At the r²SCAN level, ZnBi$_{2}$O$_{4}$ in C2/m shows an electronic contribution to the dielectric constant of 5.33, a refraction index of 2.31, a birefringence of 0.286, a below-bandgap Fresnel reflectance of 0.156, a high-frequency polarizability α$_{∞}$ of 14.9 Å³ per formula unit and a wavenumber of the highest-lying longitudinal polar phonon of 588 1/cm. According to r²SCAN, strontium germanate in C2/c has an electronic contribution to the dielectric constant of 3.08, an ionic part of the relative permittivity of 6.65, a refraction index of 1.75, a birefringence of 0.046, a below-bandgap Fresnel reflectance of 0.075 and a high-frequency polarizability α$_{∞}$ of 7.36 Å³ per formula unit. At the HSE06+SOC level, holes in Ag2CdSiTe2Se2 in Fmm2 shows an absolute Seebeck coefficient S(T = 600 K) at doping level N = 1e+18 cm⁻³ of 637 uV/K, an absolute Seebeck coefficient S(T = 600 K) at doping level N = 1e+19 cm⁻³ of 440 uV/K, an absolute Seebeck coefficient S(T = 600 K) at doping level N = 1e+20 cm⁻³ of 252 uV/K and an absolute Seebeck coefficient S(T = 600 K) at doping level N = 1e+21 cm⁻³ of 89 uV/K. According to HSE06+SOC, holes in BiOS in I4/mmm has a maximum S²σ/τ at 300 K of 53 ×10¹⁰ W/(m K² s), a maximum S²σ/τ at 600 K of 91 ×10¹⁰ W/(m K² s) and a maximum S²σ/τ at 900 K of 120 ×10¹⁰ W/(m K² s). According to r2SCAN+U, potassium chromite in R-3m has a one-dimensional rms displacement of K atoms at 0 K of 0.051 Å, a one-dimensional rms displacement of Cr atoms at 0 K of 0.036 Å and a one-dimensional rms displacement of O atoms at 0 K of 0.052 Å. According to r²SCAN, mullite-type Al$_{2}$Ga$_{2}$Bi$_{2}$O$_{9}$ (T/K = 300) has a frequency at 50% cumulative lattice thermal conductivity of 46 1/cm and a frequency at 90% cumulative lattice thermal conductivity of 196 1/cm. According to r2SCAN+U+rVV10, N$_{2}$H$_{7}$VO$_{5}$P in P2$_{1}$ (remark: without LO-TO splitting) has a highest Γ-point phonon frequency of 3500 1/cm. According to r²SCAN, Ga$_{3}$Ho in Pm-3m has an EPC constant λ of 0.70, a relative contribution of the three lowest phonon branches to λ of 36 %, a SC transition temperature with 4f magnetism ignored of 3.5 K, a superconducting transition temperature from an anisotropic calculation without 4f moments of 3.7 K, a critical temperature T$_{c}$ from McMillan's formula with 4f magnetism ignored of 3.8 K and an Allen-Dynes superconducting critical temperature in the absence of 4f moments of 3.9 K. At the r2SCAN+SOC level, electron carriers in CdMgSi$_{2}$As$_{4}$ in I-4 shows an absolute Seebeck coefficient S(T = 600 K) at doping level N = 1e+18 cm⁻³ of -506 uV/K, an absolute Seebeck coefficient S(T = 600 K) at doping level N = 1e+19 cm⁻³ of -316 uV/K, an absolute Seebeck coefficient S(T = 600 K) at doping level N = 1e+20 cm⁻³ of -175 uV/K and an absolute Seebeck coefficient S(T = 600 K) at doping level N = 1e+21 cm⁻³ of -81 uV/K. At the r²SCAN level, Ca2LaAgF8 in I4/mmm shows an rms vibrational amplitude of silver in the c direction at 298 K of 0.107 Å, an rms displacement of Ag perpendicular to c at 298 K of 0.106 Å, an rms vibrational amplitude of calcium in the c direction at 298 K of 0.088 Å, an rms displacement of Ca perpendicular to c at 298 K of 0.087 Å, an rms vibrational amplitude of lanthanum in the c direction at 298 K of 0.073 Å and an rms displacement of La perpendicular to c at 298 K of 0.083 Å. According to r2SCAN+rVV10, qtz-C$_{8}$H$_{4}$F$_{6}$N$_{4}$Zn has a theoretical E$_{g}$ of the non-polar reference phase of 2.77 eV. According to r2SCAN+SOC, hole carriers in cesium hexafluoroarsenate in R-3 (remark: The holes are so heavy that they may hop rather than move in bands, which the calculation assumes) has an absolute Seebeck coefficient S(T = 600 K) at doping level N = 1e+18 cm⁻³ of 938 uV/K, an absolute Seebeck coefficient S(T = 600 K) at doping level N = 1e+19 cm⁻³ of 739 uV/K, an absolute Seebeck coefficient S(T = 600 K) at doping level N = 1e+20 cm⁻³ of 541 uV/K and an absolute Seebeck coefficient S(T = 600 K) at doping level N = 1e+21 cm⁻³ of 342 uV/K. According to r²SCAN, NdSeF in P4/nmm (T/K = 300) has a percentage ratio of third-order to harmonic forces under classical thermal sampling of 15, a Γ$_{4ph}$ as a percentage of Γ$_{total}$ for heat-carrying phonons of 6 and a coherence contribution to lattice thermal conductivity in percent of 3. According to HSE06+SOC, SrMg5Sb4 in P-3m1 has a ratio of electrical conductivity to relaxation time at 600 K without doping of 0.0076 ×10¹⁸ per Ω m s and a ratio of electrical conductivity to relaxation time at 900 K without doping of 0.13 ×10¹⁸ per Ω m s. According to r2SCAN+rVV10, Eu$_{2}$KI$_{5}$ in P2$_{1}$/c (T/K = 300) has an a-axis lattice thermal conductivity of 0.33 W m-1 K-1, a κ$_{lat}$ (b axis) of 0.41 W m-1 K-1 and a κ$_{L}$ along c of 0.38 W m-1 K-1. At the r2SCAN+rVV10 level, C$_{8}$H$_{4}$N$_{4}$O$_{2}$Pb in C222$_{1}$ (remark: has imaginary modes) shows a wavenumber of the most imaginary phonon mode of -19 1/cm and a maximum phonon wavenumber of 3173 1/cm. According to r2SCAN+SOC, electron carriers in lead tellurite in P4$_{1}$ has an absolute Seebeck coefficient S(T = 300 K) at doping level N = 1e+18 cm⁻³ of -578 uV/K, an absolute Seebeck coefficient S(T = 300 K) at doping level N = 1e+19 cm⁻³ of -382 uV/K, an absolute Seebeck coefficient S(T = 300 K) at doping level N = 1e+20 cm⁻³ of -202 uV/K and an absolute Seebeck coefficient S(T = 300 K) at doping level N = 1e+21 cm⁻³ of -63 uV/K. According to r²SCAN, GaBiTeO$_{6}$ in P312 (remark: signs depend on the cell's orientation) has a piezoelectric constant e$_{14}$ of -0.14 C m⁻² and a piezoelectric constant e$_{22}$ of 0.43 C m⁻². At the HSE06+SOC level, electron carriers in hexagonal yttrium indium oxide in P6$_{3}$cm shows an absolute Seebeck coefficient S(T = 600 K) at doping level N = 1e+18 cm⁻³ of -467 uV/K, an absolute Seebeck coefficient S(T = 600 K) at doping level N = 1e+19 cm⁻³ of -272 uV/K and an absolute Seebeck coefficient S(T = 600 K) at doping level N = 1e+20 cm⁻³ of -109 uV/K. At the r2SCAN+rVV10 level, In2CuAgTe4 in I-4 shows a mean vibrational wavenumber of the Ag sublattice of 82 1/cm, a mean vibrational wavenumber of the Cu sublattice of 121 1/cm, a mean vibrational wavenumber of the In sublattice of 115 1/cm and a mean vibrational wavenumber of the Te sublattice of 112 1/cm. According to r2SCAN+SOC, SrP3 in C2/m (remark: The undoped crystal's own electrons and holes change the coefficient by 10 μV/K or more up to 10¹⁹ per cm³ at 300 K, up to 10²⁰ at 600 K and up to 10²⁰ at 900 K, and the second set's often at heavier doping and lower temperature too. Those values hang on the gap, and on giving electrons and holes the same relaxation time. r2SCAN can close a real gap. HSE06 gives these bands a gap of 0.31 eV) has a Seebeck coefficient along the most conductive principal axis at 300 K without doping of 84 uV/K, a Seebeck coefficient along the most conductive principal axis at 600 K without doping of 115 uV/K, a Seebeck coefficient along the most conductive principal axis at 900 K without doping of 95 uV/K, a Seebeck coefficient α without doping (second most conductive axis, T = 300 K) of -56 uV/K, a Seebeck coefficient α without doping (second most conductive axis, T = 600 K) of -60 uV/K and a Seebeck coefficient α without doping (second most conductive axis, T = 900 K) of -44 uV/K. At the r2SCAN+SOC level, hole carriers in rubidium metaarsenite in Pbcm (remark: The holes are so heavy that they may hop rather than move in bands, which the calculation assumes) shows an absolute Seebeck coefficient S(T = 300 K) at doping level N = 1e+18 cm⁻³ of 753 uV/K, an absolute Seebeck coefficient S(T = 300 K) at doping level N = 1e+19 cm⁻³ of 554 uV/K, an absolute Seebeck coefficient S(T = 300 K) at doping level N = 1e+20 cm⁻³ of 357 uV/K and an absolute Seebeck coefficient S(T = 300 K) at doping level N = 1e+21 cm⁻³ of 169 uV/K. According to r2SCAN+SOC, holes in MgZn2F6 in P-31m has a maximum S²σ/τ at 300 K of 19 ×10¹⁰ W/(m K² s), a maximum S²σ/τ at 600 K of 30 ×10¹⁰ W/(m K² s) and a maximum S²σ/τ at 900 K of 33 ×10¹⁰ W/(m K² s). According to r²SCAN, In$_{7}$GeIrO$_{8}$ in F-43m (remark: signs depend on the cell's orientation) has a linear electrooptic coefficient r41 (electronic only) of -4.08 pm/V. According to r2SCAN+U, BiNiO3 in P-1 (at 300 K) has a frequency at which the normalised accumulated lattice thermal conductivity for 100 nm crystallites reaches 50% of 53 1/cm and a frequency at which the normalised accumulated lattice thermal conductivity for 100 nm crystallites reaches 90% of 224 1/cm. According to r²SCAN, VP4 in C2/c has an average linear coefficient of thermal expansion (CTE) at 100 K of 2.6 ×10⁻⁶ K⁻¹, an average linear coefficient of thermal expansion (CTE) at 200 K of 6.3 ×10⁻⁶ K⁻¹, an average linear coefficient of thermal expansion (CTE) at 300 K of 7.9 ×10⁻⁶ K⁻¹, an average linear coefficient of thermal expansion (CTE) at 400 K of 8.6 ×10⁻⁶ K⁻¹, an average linear coefficient of thermal expansion (CTE) at 500 K of 8.9 ×10⁻⁶ K⁻¹ and an average linear coefficient of thermal expansion (CTE) at 700 K of 9.2 ×10⁻⁶ K⁻¹. According to HSE06+SOC, electron carriers in La$_{2}$GeI$_{2}$ in P-3m1 has an absolute Seebeck coefficient S(T = 600 K) at doping level N = 1e+18 cm⁻³ of -500 uV/K, an absolute Seebeck coefficient S(T = 600 K) at doping level N = 1e+19 cm⁻³ of -403 uV/K, an absolute Seebeck coefficient S(T = 600 K) at doping level N = 1e+20 cm⁻³ of -215 uV/K and an absolute Seebeck coefficient S(T = 600 K) at doping level N = 1e+21 cm⁻³ of -62 uV/K. According to r²SCAN, Sn$_{2}$CuZr in P4/nmm has a maximum phonon wavenumber of 215 1/cm, a DOS-weighted average phonon frequency ω$_{av}$ of 132 1/cm, a Debye temperature from the mean phonon frequency of 253 K, a largest gap in the vibrational density of states (VDOS) of 0 1/cm, an E$_{ZPE}$ of 24.5 meV per atom and a specific heat at constant volume at 298 K of 0.245 J g⁻¹ K⁻¹. At the r²SCAN level, RuErSr$_{2}$O$_{6}$ double perovskite (T/K = 300) shows a median mean free path (MFP) of heat-conducting phonons of 23 nm, a median velocity of the phonons responsible for heat conduction of 2.8 km s⁻¹ and a thermal-conductivity-weighted median phonon lifetime of 7.3 ps. At the r²SCAN level, PbSrSiO$_{4}$ in P2$_{1}$2$_{1}$2$_{1}$ (remark: signs depend on the cell's orientation) shows an electro-optic tensor element r$_{63}$ of 2.30 pm/V, an electro-optic tensor element r$_{41}$ of 1.63 pm/V and an electro-optic tensor element r$_{52}$ of 0.06 pm/V. According to r²SCAN, Cu$_{3}$Sr$_{2}$O$_{5}$ in Cmmm has a net spin moment of 0.00 μB/atom. At the r²SCAN level, SrZn(OH)$_{4}$·H$_{2}$O in P-1 shows an O rms displacement from equilibrium along a, ⟨u_a²⟩^(1/2), at 298 K of 0.130 Å, an RMS atomic displacement (O, b axis, 298 K) of 0.137 Å, an rms vibrational amplitude of oxygen in the c direction at 298 K of 0.131 Å, a H rms displacement from equilibrium along a, ⟨u_a²⟩^(1/2), at 298 K of 0.185 Å, an RMS atomic displacement (H, b axis, 298 K) of 0.190 Å and an rms vibrational amplitude of hydrogen in the c direction at 298 K of 0.196 Å.